First-principles data

an adlayer of atomic P on Mo(110) (1.12 nm² cell) was studied in RPBE//rev-vdW-DF2 (remark: at best metastable in rev-vdW-DF2; a forced packing, past saturation), where its E_form per adsorbate (mean, 17.8 nm⁻², reference states PH3(g), H2(g)) equals -0.51 eV.